DFT results

When indium on the zinc site in Sn1 Te2 Zn1 [R3m] (substitution level 1/7) is calculated with PBE+D3(BJ), the substitutional energy is 0.46 eV.

When phosphorus on the carbon site in C1 Hf1 Si1 Ti1 [Pmc21] (substitution level 1/8) is calculated with optB88-vdW (remark: doubtful: it includes the strain energy of another functional's geometry), the substitutional energy is -1.02 eV.

We ran PET-OMat-S (machine-learned potential) on niobium on the zirconium site in O2 Zr1 [P42/nmc] (substitution level 1/8) and found that its substitutional energy is 3.39 eV.

We ran LDA on Sb substituting for S (next to 4 Cd) in Cd5ZnS3Se3 [P3m1] (1 in 9) and found that its substitutional energy is 2.56 eV.

We ran PBEsol on Ga substituting for Si in Fe2Si [I4/mmm] (1 in 9) and found that its substitutional energy is 1.04 eV.

When tungsten on the niobium site in Nb1 Ru4 Ta1 Ti2 [R-3m] (substitution level 1/4) is calculated with r2SCAN, the substitutional energy is 1.32 eV.

We ran TPSS on phosphorus on the tellurium site (site 1 of 2) in Ge2 Se1 Sn1 Te2 [Cm] (substitution level 1/8) (remark: doubtful: it includes the strain energy of another functional's geometry) and found that its substitutional energy is 0.66 eV.

When iron on the aluminum site in Al1 In1 N2 [P3m1] ((0001) biaxial strain ε_∥ = +1.6% (ordered-cell indexing), 1 of 9 sublattice sites) is calculated with PW91 (remark: doubtful: it includes the strain energy of another functional's geometry), the substitutional energy is 3.21 eV.

We ran PBE on As substituting for O (site 4 of 10) in LaYGeO5 [Pc] (1 in 20) and found that its substitutional energy is 5.48 eV.

When silver on the gold site in Au4 Ti1 [C2/m] (substitution level 1/24) is calculated with r2SCAN (remark: doubtful: it includes the strain energy of another functional's geometry), the substitutional energy is 0.21 eV.

We ran MACE-MPA-0 (machine-learned potential) on indium on the silicon site in Ge1 O6 Si2 [C2] (substitution level 1/8) and found that its substitutional energy is 6.06 eV.

We ran MACE-MPA-0 (machine-learned potential) on Bi substituting for Ti (site 1 of 3) in Ti3NbCN3 [R3m] (1 in 12) and found that its substitutional energy is 8.42 eV.

We ran LDA on silver on the gold site (site 1 of 2) in Au1 In2 Sn2 [C2] (substitution level 1/6) (remark: doubtful: it includes the strain energy of another functional's geometry) and found that its substitutional energy is 0.56 eV.

We ran MACE-MPA-0 (machine-learned potential) on Mn substituting for Ni in CoNi3Si8 [Pm-3m] (1 in 6) and found that its substitutional energy is 0.36 eV.

When Cd substituting for In (site 4 of 4) in In4GaAs5 [Cm] (1 in 12) is calculated with PET-OMAD-S (machine-learned potential), the substitutional energy is 0.67 eV.

When sulfur on the tellurium site (site 3 of 3) in Bi1 Sb3 Se3 Te3 [Cm] (substitution level 1/9) is calculated with r²SCAN+D3(BJ), the substitutional energy is -0.14 eV.

When Sn substituting for Al (next to 9 Al and 3 Cu) in CuAl3 [C2/m] (1 in 27) is calculated with PET-OMAD-S (machine-learned potential), the substitutional energy is 0.65 eV.

We ran r2SCAN on Hg substituting for Ag in AgAlSe2 [I212121] (under -1.5% of biaxial strain in the (100) plane, 1 in 8) and found that its substitutional energy is 1.22 eV.

We ran r²SCAN+D3(BJ)-ATM on nitrogen on the oxygen site in O2 Th1 [I4/mmm] (-2% biaxial strain in the (001) plane, 1/16 doping) and found that its substitutional energy is 6.03 eV.

When bismuth on the titanium site in Hf1 O4 Ti1 [P21212] (substitution level 1/4) is calculated with PBE (remark: doubtful), the substitutional energy is 6.63 eV.

When germanium on the antimony site in Au3 K3 Sb2 [R-3m] (substitution level 1/8) is calculated with rVV10 (remark: doubtful: it includes the strain energy of another functional's geometry), the substitutional energy is 0.89 eV.

We ran PET-OMat-S (machine-learned potential) on niobium on the titanium site (site 3 of 3) in O8 Ti3 Zr1 [Pm] (substitution level 1/6) and found that its substitutional energy is 1.77 eV.

We ran MACE-MPA-0 (machine-learned potential) on P substituting for S in a sheet of MoS2 (1 in 24) and found that its substitutional energy is 1.46 eV.

When La substituting for Hf in HfSnS4 [P2/m] (under +1.5% of biaxial strain in the (100) plane ({0001} on the underlying hexagonal axes), 1 in 4) is calculated with PET-MAD-S 1.6+D3(BJ) (machine-learned potential), the substitutional energy is 0.84 eV.